Calculated properties

Formula, Space group, Case, Method, Remark, Result
bare Ir(111), -, "surface Ir atom (bonded to 9 Ir, and to Cl of the adsorbate; level with the adsorbate-free surface's top heavy atom; one of 3 alike) beside reacted ClF3 (split into Cl (on Ir) and 3 × F (on Ir)), coverage 0.98 per nm²", r2SCAN on r2SCAN+rVV10 geometries, other products may be lower, "initial-state Bader charge of Ir (no core hole) 0.09 e; Ir Bader charge (core-hole state, incl. hole charge) -0.07 e"
an extra Ir atom in amorphous Ru46W28N26, -, "relaxed from the largest voids, mean over sites", r2SCAN, a learned potential made the glass, Q_B(Ir) at the TS of the lowest-E_a hop -0.26 e; atoms-in-molecules (AIM) volume of Ir at the saddle of the easiest diffusion jump 17.7 Å^3; magnetic moment of Ir at the saddle point of the jump with the lowest migration barrier 0.0 Bohr magnetons; minimum Ir–neighbour separation at the saddle point of the most facile hop 2.05 Å
Ir_Ti substitutional defect in amorphous Ti42C17N41, -, mean over sites, r2SCAN, a learned potential made the glass, Bader charge of Ir 0.47 e; volume enclosed by the zero-flux surfaces around Ir 16.2 Å^3; local magnetic moment of Ir 0.0 Bohr magnetons; nearest-neighbor distance of Ir 1.98 Å
Ir adatom on free-standing O-doped 1H-MoSe2 monolayer (one upper-face Se replaced by O), -, where it lands from above, r2SCAN+rVV10, -, Bader charge of Ir -0.04 e; site-projected moment of Ir (Hirshfeld scheme) 0.38 Bohr magnetons; net magnetic moment (spin) 1 Bohr magnetons; shortest Ir-Se distance 2.31 Å; shortest Ir-Mo distance 2.38 Å
Ir adatom on pristine freestanding monolayer h-BN, -, where it lands, r2SCAN+rVV10, -, Bader charge of Ir -0.05 e; site-projected moment of Ir (Hirshfeld scheme) 2.60 Bohr magnetons; net magnetic moment (spin) 3 Bohr magnetons; shortest Ir-B distance 2.41 Å; shortest Ir-N distance 2.46 Å
Ir single atom + V_Se(top) in free-standing GaSe monolayer, -, where it lands from below, r2SCAN+rVV10, -, Bader charge of Ir 0.12 e; site-projected moment of Ir (Hirshfeld scheme) 1.41 Bohr magnetons; net magnetic moment (spin) 1 Bohr magnetons; shortest Ir-Se distance 2.47 Å
one Ir atom on suspended single-layer 1H-WS2 with a pair of neighbouring V_S in the upper face, -, where it lands from below, r2SCAN+rVV10, -, Bader charge of Ir 0.17 e; site-projected moment of Ir (Hirshfeld scheme) 0.61 Bohr magnetons; net magnetic moment (spin) 1 Bohr magnetons; shortest Ir-S distance 2.22 Å; shortest Ir-W distance 2.66 Å
Ir atom dissolved interstitially in amorphous Ta36Si14N50, -, "relaxed from the largest voids, mean over sites", r2SCAN, a learned potential made the glass, "atoms-in-molecules (AIM) charge on Ir in its relaxed site -0.61 e; volume of the Bader basin of Ir at its resting site 20.2 Å^3; magnetic moment of Ir at rest 0.0 Bohr magnetons; d_min(Ir–X) at rest, X = any neighbouring atom 2.04 Å"
an extra Ir atom in fluorosilicate glass (SiOF) with 7% F, -, "charge 0, mean over cells' lowest sites", r2SCAN, the glass is a bond-switching model, Bader charge of Ir -0.14 e; net magnetic moment (spin) 1 Bohr magnetons
Rh, Fm-3m, Ir on Rh's site at the coherent twin boundary on (111), r2SCAN, -, iridium Bader net charge at the nearest site to the fault plane -0.17 e; nearest-neighbour distance of Ir at the site closest to the fault plane 2.685 Å; Bader charge of Ir far from the fault -0.15 e; nearest-neighbor distance of Ir far from the fault 2.684 Å; relaxation volume far from the fault 0.4 Å^3
Ir atom dissolved interstitially in amorphous SiO2, -, "charge -1, mean over cells' lowest sites", r2SCAN, a learned potential made the glass, Bader charge of Ir -0.71 e; net magnetic moment (spin) 0 Bohr magnetons
an extra Ir atom in amorphous Si3N4, -, "charge -1, mean over cells' lowest sites", r2SCAN, a learned potential made the glass; the guest binds to a flaw of the glass in some cells, Bader charge of Ir -0.87 e; net magnetic moment (spin) 0 Bohr magnetons
Ir on Nb's site in amorphous NbN, -, mean over sites, r2SCAN, a learned potential made the glass, Bader charge of Ir -0.12 e; volume enclosed by the zero-flux surfaces around Ir 18.1 Å^3; local magnetic moment of Ir 0.0 Bohr magnetons; nearest-neighbor distance of Ir 2.02 Å
Mo, Im-3m, Ir on Mo's site at the top of the slip by 1/2[1-11] on (110), r2SCAN, -, iridium Bader net charge at the nearest site to the fault plane -1.34 e; nearest-neighbour distance of Ir at the site closest to the fault plane 2.652 Å; Bader charge of Ir far from the fault -1.39 e; nearest-neighbor distance of Ir far from the fault 2.764 Å; relaxation volume far from the fault -1.4 Å^3
Au, Fm-3m, Ir on Au's site at the intrinsic stacking fault on (111), r2SCAN (VASP), -, iridium Bader net charge at the nearest site to the fault plane 0.0 e; distance from Ir on the site closest to the fault plane to its nearest Au neighbor 2.877 Å; Ir off-site displacement (site nearest the fault plane) 0.01 Å; Bader charge of Ir far from the fault 0.0 e; minimum Ir–Au distance far from the fault plane 2.872 Å; off-site shift Δr(Ir) at a site remote from the fault 0.00 Å
an extra Ir atom in amorphous Cu50Ta50, -, "relaxed from the largest voids, mean over sites", r2SCAN, a learned potential made the glass, Q_B(Ir) at the TS of the lowest-E_a hop -1.40 e; atoms-in-molecules (AIM) volume of Ir at the saddle of the easiest diffusion jump 20.0 Å^3; magnetic moment of Ir at the saddle point of the jump with the lowest migration barrier 0.0 Bohr magnetons; minimum Ir–neighbour separation at the saddle point of the most facile hop 2.44 Å
Al3Sc, Pm-3m, "Ir migration by the vacancy mechanism, on Al's site, paired with a vacancy of Al", r2SCAN, -, Bader charge on Ir in the most stable configuration -3.51 e; Ir magnetic moment in the lowest-energy configuration 0.0 Bohr magnetons; ΔV_rel (ground state) -5.0 Å^3; shortest Ir-Al distance in the lowest-energy state 2.73 Å; shortest Ir-Sc distance in the lowest-energy state 2.87 Å
single Ir atom on free-standing ML 1T-SnS2 with a top-bottom S vacancy pair at the shortest possible separation, -, where it lands, r2SCAN+rVV10, -, Bader charge of Ir -0.38 e; site-projected moment of Ir (Hirshfeld scheme) 0.04 Bohr magnetons; net magnetic moment (spin) 1 Bohr magnetons; shortest Ir-S distance 2.36 Å; shortest Ir-Sn distance 2.48 Å
one Ir atom on free-standing graphene with a Stone-Wales defect, -, where it lands, r2SCAN+rVV10, the atom heals the defect, Bader charge of Ir 0.58 e; site-projected moment of Ir (Hirshfeld scheme) 0.31 Bohr magnetons; net magnetic moment (spin) 1 Bohr magnetons; shortest Ir-C distance 1.91 Å
"one Ir atom on suspended single-layer 1H-MoS2 with a vacancy cluster of one Mo plus three nearest-neighbour S atoms, cut from the top face", -, where it lands from below, r2SCAN+rVV10, -, Bader charge of Ir -0.13 e; site-projected moment of Ir (Hirshfeld scheme) 0.34 Bohr magnetons; net magnetic moment (spin) 3 Bohr magnetons; shortest Ir-S distance 2.28 Å; shortest Ir-Mo distance 2.87 Å
an extra Ir atom in organosilicate glass (SiCOH) with two methyl groups to three Si, -, "charge 0, mean over cells", r2SCAN, the glass is a bond-switching model, "Bader atomic charge of Ir at the migration starting point -0.42 e; net magnetic moment (spin) before the hop 1 Bohr magnetons; NN distance of Ir (initial state, IS, of the migration path) 1.79 Å; strain energy of the glass in the initial state of migration 7.45 eV"
Ir_Zr substitutional defect in amorphous ZrB2, -, mean over sites, r2SCAN, a learned potential made the glass, Bader charge of Ir -0.62 e; volume enclosed by the zero-flux surfaces around Ir 19.1 Å^3; local magnetic moment of Ir 0.0 Bohr magnetons; nearest-neighbor distance of Ir 2.19 Å